Relaxed structures from a DFT study of interstitial Mg at the threading mixed (a+c) dislocation in AlN (P63mc)

They can include metastable forms and reference structures, such as a clean host or a free molecule. Learned potentials proposed many of the starting structures, and made any amorphous part.

The defect in the dipole's cell (Al336MgN336, charge +2), relaxed in r2SCAN:
673
Lattice="18.421 -18.8895 1.8583 18.7425 18.8895 -2.6399 0 0 9.9566" pbc="T T T"
N 13.594 11.736 -1.655
N 22.899 11.663 -1.547
Al 27.474 7.263 -1.419
N 16.734 11.725 -1.442
N 19.843 11.697 -1.414
Al 25.933 9.873 -1.278
N 21.571 14.38 -1.271
N 15.391 14.471 -1.266
N 18.499 14.416 -1.217
Al 26.057 4.599 -1.052
Al 24.427 7.223 -1.087
Al 13.518 9.896 -1.116
Al 15.116 7.185 -0.985
Al 22.875 9.88 -1.002
Al 24.464 12.532 -1.022
N 20.395 17.101 -0.957
Al 18.261 7.207 -0.878
Al 21.363 7.208 -0.911
Al 16.669 9.898 -0.919
Al 19.793 9.892 -0.883
Al 15.177 12.611 -0.871
N 17.314 17.148 -0.923
Al 16.831 4.51 -0.795
Al 19.95 4.521 -0.77
Al 23.021 4.537 -0.847
Al 18.322 12.59 -0.768
Al 21.417 12.573 -0.814
Al 24.813 1.89 -0.68
Al 27.876 2.054 -0.747
Al 34.513 0.989 -0.6
Al 31.455 1.207 -0.578
Al 18.669 1.822 -0.582
Al 21.749 1.83 -0.608
Al 20.097 15.287 -0.555
Al 29.538 -0.409 -0.501
Al 17.006 15.324 -0.542
Al 26.555 -0.707 -0.408
N 31.84 4.649 -0.326
Al 18.92 18.011 -0.246
Al 9.441 0.454 -0.07
Al 33.402 3.695 -0.079
Mg 28.65 -3.414 -0.019
N 7.092 4.411 -0.01
Al 6.555 0.782 0.06
Al 3.501 0.871 0.074
Al 13.176 -3.679 0.225
N 30.664 -4.358 0.303
N 28.96 4.665 0.323
N 8.831 7.089 0.308
Al 5.428 3.537 0.394
N 10.375 4.266 0.485
N 27.427 7.267 0.457
N 10.4 9.892 0.47
Al 30.423 -6.231 0.649
N 8.721 -4.657 0.625
Al 8.619 3.43 0.607
N 25.892 9.894 0.605
Al 11.766 -6.362 0.698
Al 30.517 3.9 0.732
Al 7.188 6.199 0.706
N 11.964 7.109 0.667
N 7.173 -7.264 0.783
N 26.046 4.567 0.829
N 24.409 7.219 0.799
N 13.529 9.922 0.801
Al 29.003 6.434 0.874
N 15.128 7.184 0.927
N 22.849 9.895 0.889
N 24.411 12.569 0.864
Al 10.254 -9.005 0.965
Al 10.274 -3.858 0.989
N 32.647 -1.622 0.98
N 13.676 4.409 0.968
N 23.034 4.519 1.045
N 18.268 7.206 1.025
N 21.361 7.206 0.983
Al 27.465 9.028 1.029
N 16.67 9.915 0.987
N 19.781 9.904 1.015
N 15.165 12.645 1.033
N 27.944 1.957 1.128
N 16.851 4.493 1.112
N 19.968 4.509 1.129
Al 10.359 6.114 1.051
N 18.294 12.615 1.133
N 21.376 12.601 1.082
Al 8.746 -6.402 1.194
N 5.826 -4.569 1.165
Al 32.278 -3.481 1.15
N 24.855 1.846 1.222
Al 11.934 8.953 1.217
N 34.499 1.024 1.303
N 31.456 1.327 1.295
N 12.498 1.611 1.328
N 15.601 1.763 1.312
N 18.693 1.804 1.32
N 21.777 1.812 1.292
Al 25.973 6.361 1.299
N 20.032 15.323 1.341
N 29.559 -0.527 1.353
Al 27.599 3.751 1.393
Al 13.555 6.249 1.428
Al 24.407 8.996 1.365
Al 13.53 11.742 1.411
N 16.933 15.349 1.355
N 7.794 -1.962 1.497
N 20.501 -0.899 1.523
N 23.565 -0.881 1.504
N 26.583 -0.783 1.472
Al 12.156 3.436 1.543
Al 22.921 6.317 1.541
Al 15.085 9.003 1.483
Al 22.916 11.657 1.543
N 4.729 -1.83 1.61
N 11.316 -1.332 1.627
N 14.346 -0.994 1.628
N 17.427 -0.915 1.561
Al 24.594 3.654 1.638
Al 16.715 6.307 1.606
Al 19.837 6.312 1.637
Al 18.23 9.004 1.596
Al 21.335 8.991 1.557
Al 16.713 11.705 1.631
N 22.315 -14.391 1.716
N 19.195 -14.342 1.733
Al 7.389 -3.743 1.725
N 19.225 -3.61 1.744
N 22.304 -3.608 1.719
Al 34.277 -0.811 1.657
Al 15.317 3.58 1.719
Al 21.537 3.62 1.749
Al 19.843 11.68 1.665
Al 15.293 14.43 1.733
N 18.862 18.049 1.651
N 25.378 -3.559 1.755
Al 31.319 -0.55 1.793
N 9.412 0.487 1.792
Al 18.444 3.614 1.775
N 33.374 3.77 1.789
Al 18.479 14.38 1.847
Al 21.561 14.357 1.812
N 16.129 -14.283 1.885
N 20.922 -11.689 1.871
N 24.07 -11.747 1.932
N 22.541 -9.023 1.929
N 20.929 -6.316 1.866
N 24.055 -6.316 1.905
N 16.165 -3.633 1.854
N 6.56 0.823 1.949
Al 23.35 0.936 1.932
Al 26.446 1.042 1.891
Al 29.6 1.404 1.941
Al 18.851 -17.977 1.969
N 17.822 -11.651 1.966
N 19.421 -8.995 1.95
N 17.836 -6.309 1.951
Al 4.406 -3.638 1.987
Al 14.123 0.834 2.007
N 3.512 0.899 1.971
Al 17.188 0.899 1.987
Al 20.266 0.913 1.969
N 25.678 -9.054 2.056
N 16.335 -8.984 2.119
N 27.187 -6.343 2.058
N 13.148 -3.757 2.091
Al 28.196 -1.546 2.054
Al 33.045 1.988 2.079
Al 17.305 17.113 2.141
Al 20.38 17.073 2.118
Al 20.728 -15.296 2.222
N 14.754 -11.617 2.232
N 14.775 -6.341 2.173
N 28.582 -3.503 2.169
Al 18.997 -1.799 2.2
Al 22.064 -1.791 2.172
Al 25.129 -1.74 2.176
Al 11.172 0.523 2.175
Al 17.658 -15.256 2.305
Al 26.912 -4.522 2.329
Al 15.937 -1.823 2.275
Al 9.486 -1.483 2.333
Al 6.349 -1.013 2.283
Al 3.253 -0.92 2.348
N 5.449 3.574 2.301
Al 22.464 -12.622 2.427
N 13.263 -8.972 2.434
Al 17.726 -4.506 2.443
Al 20.784 -4.506 2.367
Al 23.865 -4.494 2.389
Al 12.896 -1.967 2.388
Al 19.366 -12.58 2.45
Al 20.974 -9.905 2.507
Al 19.395 -7.201 2.515
Al 22.49 -7.216 2.484
N 30.401 -6.236 2.54
N 8.635 3.44 2.498
N 30.403 3.703 2.503
Al 16.311 -12.538 2.635
N 11.719 -11.594 2.649
Al 17.894 -9.88 2.61
Al 24.087 -9.947 2.556
Al 25.609 -7.238 2.597
N 11.714 -6.339 2.576
Al 14.713 -4.55 2.643
N 7.218 6.223 2.615
Al 16.339 -7.202 2.681
Al 8.194 1.596 2.654
Al 5.114 1.745 2.664
Al 2.034 1.803 2.673
N 28.951 6.386 2.748
Al 27.232 -9.97 2.756
N 10.204 -8.99 2.845
N 10.144 -3.655 2.761
Al 31.961 4.62 2.784
Al 14.834 -9.852 2.865
Al 28.765 -7.173 2.882
Al 30.414 -4.377 2.888
N 27.421 8.997 2.911
Al 13.284 -12.481 3.017
Al 13.294 -7.202 2.998
N 10.415 6.125 2.974
N 8.688 -6.355 3.072
Al 11.702 -4.549 3.093
N 32.164 -3.501 3.056
Al 7.098 4.373 3.054
N 11.965 8.966 3.134
N 25.928 6.32 3.185
Al 11.787 -9.842 3.251
N 27.521 3.666 3.259
N 13.581 6.245 3.338
N 24.372 8.975 3.253
N 13.52 11.832 3.322
Al 10.263 -7.237 3.439
N 12.139 3.45 3.435
Al 29.056 4.654 3.407
N 22.886 6.29 3.434
Al 8.801 7.079 3.371
N 15.091 9.027 3.392
N 22.9 11.66 3.431
N 34.226 -0.789 3.547
N 24.543 3.612 3.527
N 16.709 6.303 3.51
N 19.815 6.297 3.536
N 18.224 9.01 3.498
N 21.317 8.985 3.452
Al 10.359 9.893 3.538
N 16.714 11.739 3.541
N 7.284 -3.658 3.59
N 15.296 3.563 3.625
N 21.497 3.588 3.648
Al 10.416 4.292 3.569
Al 27.472 7.262 3.555
N 19.843 11.691 3.563
Al 8.839 -4.617 3.744
N 31.314 -0.587 3.659
N 18.413 3.592 3.678
Al 11.943 7.119 3.726
Al 25.932 9.872 3.699
N 18.539 14.4 3.75
N 21.584 14.375 3.704
N 15.416 14.496 3.671
N 23.32 0.898 3.835
N 26.423 1.006 3.797
N 29.546 1.273 3.829
N 18.854 -17.95 3.868
Al 7.22 -7.245 3.881
N 4.331 -3.592 3.876
N 28.127 -1.541 3.928
N 14.097 0.801 3.902
N 17.156 0.867 3.886
N 20.232 0.88 3.87
Al 26.056 4.593 3.924
Al 24.427 7.221 3.89
Al 13.491 9.937 3.851
Al 28.315 -3.385 4.028
Al 32.649 -1.718 4.018
N 11.152 0.555 4.05
N 33.001 2.031 3.968
Al 13.651 4.45 4.029
Al 15.108 7.198 3.99
Al 22.875 9.878 3.976
Al 24.465 12.531 3.955
N 20.407 17.099 4.02
N 20.74 -15.27 4.124
N 18.963 -1.832 4.099
N 22.04 -1.823 4.074
N 25.123 -1.777 4.084
Al 23.022 4.534 4.132
Al 18.258 7.21 4.1
Al 21.363 7.206 4.067
Al 16.661 9.908 4.057
Al 19.793 9.889 4.095
Al 15.156 12.642 4.097
N 17.336 17.153 4.054
N 17.656 -15.23 4.199
N 15.899 -1.862 4.171
N 9.43 -1.38 4.234
N 6.287 -0.958 4.184
N 3.191 -0.875 4.246
Al 27.92 2.03 4.235
Al 16.829 4.514 4.183
Al 19.949 4.522 4.208
Al 18.324 12.583 4.207
Al 21.419 12.57 4.162
N 19.363 -12.563 4.346
N 22.477 -12.597 4.329
Al 5.841 -4.591 4.263
N 17.687 -4.534 4.336
N 20.76 -4.528 4.267
N 23.86 -4.513 4.299
N 26.904 -4.489 4.305
N 12.877 -2.022 4.266
Al 24.825 1.884 4.304
N 20.969 -9.897 4.407
N 19.372 -7.21 4.411
N 22.485 -7.222 4.388
Al 29.584 -0.569 4.379
Al 34.493 0.971 4.36
Al 31.388 1.203 4.359
Al 12.5 1.677 4.398
Al 15.584 1.794 4.387
Al 18.67 1.823 4.397
Al 21.753 1.83 4.371
Al 17.107 15.327 4.422
Al 20.123 15.284 4.422
N 16.292 -12.518 4.52
N 17.872 -9.875 4.502
N 24.104 -9.932 4.463
N 25.633 -7.221 4.509
N 14.652 -4.586 4.526
N 8.141 1.661 4.545
Al 17.379 -17.039 4.595
N 16.297 -7.215 4.569
Al 7.744 -2.039 4.597
Al 17.41 -0.891 4.64
Al 20.48 -0.881 4.602
Al 23.545 -0.86 4.586
Al 26.579 -0.736 4.56
N 1.98 1.843 4.572
N 5.068 1.792 4.562
N 31.918 4.738 4.638
N 27.265 -9.964 4.673
N 14.796 -9.859 4.749
Al 4.704 -1.863 4.688
Al 11.29 -1.208 4.723
Al 14.334 -0.95 4.705
Al 18.942 18.014 4.734
Al 19.242 -14.371 4.815
Al 22.342 -14.417 4.791
N 28.786 -7.152 4.799
N 29.92 -4.276 4.763
Al 19.212 -3.592 4.825
Al 22.283 -3.59 4.801
Al 25.373 -3.554 4.847
N 13.243 -12.498 4.891
Al 20.941 -11.699 4.95
N 13.237 -7.231 4.881
Al 20.92 -6.303 4.944
Al 16.165 -3.604 4.94
Al 9.441 0.454 4.908
Al 33.416 3.704 4.886
Al 16.21 -14.309 4.982
Al 24.067 -11.754 5.003
Al 19.435 -8.989 5.032
Al 22.535 -9.02 5.005
Al 17.842 -6.293 5.034
Al 24.024 -6.307 4.976
N 11.618 -4.628 4.96
Al 6.554 0.782 5.038
N 7.094 4.415 4.97
Al 17.866 -11.658 5.053
N 11.739 -9.868 5.132
Al 25.661 -9.041 5.124
Al 27.144 -6.234 5.143
Al 3.499 0.87 5.051
Al 16.368 -8.973 5.207
Al 13.177 -3.678 5.203
Al 14.822 -11.62 5.32
N 10.204 -7.27 5.318
Al 14.798 -6.315 5.267
N 28.934 4.725 5.269
N 8.836 7.101 5.289
Al 5.429 3.539 5.373
N 27.414 7.288 5.435
Al 13.311 -8.973 5.528
Al 30.278 -6.152 5.529
N 10.375 4.269 5.463
N 10.415 9.921 5.456
N 8.722 -4.658 5.602
Al 8.62 3.432 5.585
Al 30.547 4.124 5.618
N 11.966 7.115 5.644
N 25.887 9.901 5.584
Al 11.784 -11.606 5.747
Al 11.766 -6.362 5.675
Al 7.192 6.205 5.685
N 7.173 -7.265 5.761
N 26.041 4.577 5.804
Al 28.991 6.479 5.847
N 24.404 7.223 5.777
N 13.533 9.932 5.765
N 24.409 12.573 5.842
Al 10.253 -9.005 5.941
N 13.676 4.41 5.946
N 15.128 7.186 5.901
N 22.847 9.896 5.868
Al 10.275 -3.859 5.965
N 32.715 -1.536 5.96
N 23.038 4.517 6.023
Al 10.361 6.118 6.029
N 18.268 7.205 6.003
N 21.36 7.205 5.962
Al 27.46 9.043 6.009
N 16.67 9.916 5.963
N 19.78 9.905 5.994
N 15.183 12.67 6.008
N 5.831 -4.57 6.142
Al 29.878 -3.116 6.12
N 29.729 -1.29 6.147
N 28.047 1.98 6.135
N 16.852 4.493 6.089
N 19.97 4.508 6.107
N 18.299 12.621 6.11
N 21.377 12.603 6.059
Al 8.745 -6.403 6.172
N 24.891 1.843 6.201
Al 11.943 8.958 6.194
N 34.51 1.043 6.266
N 31.363 1.266 6.273
N 12.5 1.612 6.305
N 15.604 1.764 6.29
N 18.7 1.804 6.298
N 21.793 1.81 6.271
Al 27.601 3.783 6.348
Al 25.968 6.37 6.277
Al 24.404 8.999 6.344
N 20.038 15.325 6.32
N 16.954 15.357 6.317
Al 32.796 -3.254 6.435
Al 13.556 6.25 6.406
Al 13.561 11.737 6.383
N 17.319 -17.003 6.491
N 7.797 -1.963 6.475
N 17.434 -0.915 6.54
N 20.518 -0.9 6.502
N 23.605 -0.885 6.483
N 26.695 -0.803 6.455
Al 12.158 3.437 6.521
Al 22.92 6.316 6.519
Al 15.088 9.001 6.459
Al 21.335 8.992 6.536
Al 22.916 11.658 6.521
N 4.734 -1.831 6.588
N 11.318 -1.33 6.605
N 14.35 -0.993 6.606
Al 34.341 -0.757 6.648
Al 24.601 3.652 6.615
Al 16.716 6.307 6.583
Al 19.837 6.311 6.615
Al 18.231 9.002 6.574
Al 16.725 11.699 6.608
Al 19.846 11.681 6.645
N 18.865 18.052 6.63
N 22.317 -14.389 6.695
N 19.2 -14.342 6.711
Al 7.392 -3.744 6.703
N 19.24 -3.609 6.723
N 22.346 -3.605 6.702
Al 15.318 3.58 6.697
Al 21.541 3.618 6.727
N 20.927 -11.687 6.85
N 20.939 -6.312 6.844
N 16.172 -3.631 6.832
N 25.535 -3.578 6.771
Al 31.284 -0.545 6.785
N 9.413 0.487 6.77
Al 18.446 3.614 6.753
N 33.359 3.749 6.756
Al 15.398 14.394 6.821
Al 18.496 14.381 6.843
Al 21.565 14.357 6.793
Al 18.844 -17.98 6.942
N 16.148 -14.276 6.867
N 24.075 -11.739 6.911
N 17.832 -11.646 6.944
N 19.427 -8.991 6.929
N 22.547 -9.017 6.909
N 17.842 -6.305 6.928
N 24.071 -6.313 6.882
N 6.562 0.822 6.927
N 3.514 0.899 6.949
Al 20.277 0.913 6.947
Al 23.375 0.935 6.909
Al 26.51 1.048 6.856
N 25.695 -9.034 7.031
Al 4.414 -3.64 6.964
Al 14.125 0.834 6.985
Al 17.192 0.899 6.965
Al 33.034 1.961 7.025
N 16.345 -8.973 7.096
N 27.237 -6.265 7.064
N 13.151 -3.755 7.069
Al 29.762 1.964 7.081
Al 17.312 17.122 7.139
Al 20.383 17.075 7.101
Al 20.73 -15.296 7.2
N 14.782 -11.587 7.204
N 14.778 -6.337 7.15
Al 19.008 -1.798 7.178
Al 22.09 -1.789 7.151
Al 25.185 -1.743 7.153
Al 11.173 0.524 7.153
Al 17.664 -15.259 7.281
Al 20.808 -4.502 7.345
Al 15.942 -1.822 7.253
Al 28.204 -1.607 7.256
Al 9.489 -1.485 7.311
Al 6.352 -1.013 7.261
Al 3.261 -0.921 7.326
N 5.449 3.574 7.28
Al 19.371 -12.58 7.428
Al 22.469 -12.619 7.405
N 13.269 -8.964 7.412
Al 17.736 -4.502 7.421
Al 23.936 -4.49 7.364
Al 12.898 -1.966 7.366
N 30.394 3.729 7.372
Al 20.979 -9.901 7.485
Al 24.098 -9.936 7.532
Al 19.402 -7.196 7.493
Al 22.503 -7.208 7.465
N 30.47 -6.122 7.497
N 28.91 -3.596 7.55
N 8.637 3.44 7.477
Al 16.321 -12.532 7.61
N 11.729 -11.579 7.631
Al 17.899 -9.875 7.587
Al 25.64 -7.209 7.566
N 11.715 -6.336 7.554
Al 14.717 -4.546 7.621
Al 27.137 -4.481 7.629
Al 8.195 1.595 7.632
Al 5.116 1.745 7.642
N 7.22 6.224 7.593
Al 27.243 -9.952 7.738
Al 16.345 -7.195 7.659
N 10.144 -3.652 7.738
Al 2.038 1.804 7.651
N 28.956 6.383 7.726
Al 14.847 -9.834 7.843
N 10.202 -8.983 7.823
Al 31.978 4.597 7.774
Al 28.824 -7.128 7.861
N 27.422 8.998 7.891
Al 13.322 -12.421 7.994
Al 13.297 -7.195 7.976
Al 7.098 4.373 8.032
N 10.417 6.122 7.951
N 8.687 -6.351 8.051
Al 11.703 -4.545 8.07
N 11.98 8.952 8.111
Al 11.789 -9.826 8.228
N 32.282 -3.426 8.151
N 27.532 3.691 8.219
N 25.929 6.325 8.163
N 24.372 8.977 8.232
N 13.585 6.239 8.317
Al 8.804 7.077 8.348
Al 10.263 -7.232 8.417
Al 30.627 -4.429 8.391
N 12.139 3.448 8.413
Al 29.062 4.673 8.424
N 22.887 6.292 8.412
N 15.111 9 8.37
N 21.317 8.986 8.43
N 34.238 -0.761 8.534
N 24.544 3.619 8.503
Al 10.415 4.289 8.547
N 16.715 6.295 8.488
N 19.817 6.296 8.514
N 18.23 9.005 8.476
Al 10.381 9.891 8.511
N 7.284 -3.657 8.568
N 31.258 -0.554 8.647
N 15.297 3.561 8.604
N 21.498 3.588 8.625
Al 8.84 -4.614 8.723
N 26.402 1.025 8.744
N 18.415 3.589 8.656
Al 11.946 7.11 8.705
N 18.857 -17.948 8.844
N 20.23 0.879 8.847
N 23.314 0.899 8.809
N 29.599 1.43 8.848
Al 7.218 -7.24 8.861
N 4.332 -3.591 8.855
N 14.097 0.8 8.88
N 17.155 0.866 8.864
N 33.027 2.03 8.91
N 22.038 -1.824 9.05
N 25.12 -1.772 9.045
N 28.152 -1.45 9.049
N 11.152 0.554 9.028
Al 13.652 4.446 9.008
N 20.74 -15.27 9.102
N 15.898 -1.863 9.149
N 18.962 -1.834 9.076
Al 32.65 -1.614 9.065
N 17.656 -15.228 9.177
Al 5.842 -4.589 9.243
N 20.761 -4.529 9.242
N 12.877 -2.022 9.244
N 9.43 -1.381 9.213
N 6.287 -0.958 9.162
N 3.191 -0.874 9.225
N 19.362 -12.564 9.325
N 22.476 -12.598 9.307
N 17.686 -4.536 9.314
N 23.866 -4.517 9.26
N 20.969 -9.897 9.385
N 24.104 -9.937 9.438
N 19.373 -7.211 9.389
N 22.49 -7.221 9.368
Al 12.5 1.676 9.377
Al 15.584 1.792 9.365
N 16.285 -12.526 9.498
N 17.869 -9.878 9.48
N 16.296 -7.219 9.548
N 25.636 -7.246 9.472
N 14.652 -4.587 9.504
N 26.957 -4.519 9.492
N 8.142 1.66 9.522
N 1.984 1.844 9.549
N 5.069 1.792 9.54
Al 17.388 -17.03 9.574
Al 7.743 -2.038 9.576
Al 17.409 -0.892 9.618
Al 20.479 -0.882 9.58
Al 23.542 -0.861 9.56
N 27.275 -9.96 9.653
N 14.793 -9.868 9.73
Al 4.705 -1.862 9.668
Al 11.29 -1.209 9.701
Al 14.333 -0.951 9.683
Al 19.242 -14.37 9.794
Al 22.341 -14.418 9.769
N 28.863 -7.132 9.774
Al 19.212 -3.594 9.801
Al 22.286 -3.594 9.77
Al 25.377 -3.556 9.811
N 13.236 -12.521 9.874
Al 20.94 -11.7 9.928
N 13.236 -7.232 9.859
Al 20.921 -6.304 9.921
Al 24.037 -6.307 9.948
N 11.616 -4.628 9.938
Al 16.165 -3.606 9.918
Al 16.2 -14.32 9.955
Al 24.066 -11.758 9.98
Al 17.862 -11.662 10.03
Al 19.434 -8.991 10.01
Al 22.536 -9.021 9.981
Al 17.842 -6.295 10.013
N 11.74 -9.87 10.108
Al 25.659 -9.052 10.101
Al 27.161 -6.302 10.114
Al 16.366 -8.977 10.187
Al 14.797 -6.316 10.246
Al 14.819 -11.63 10.308
N 10.204 -7.271 10.296
Al 13.311 -8.974 10.508
Al 11.786 -11.604 10.73
N 17.33 -16.998 11.47
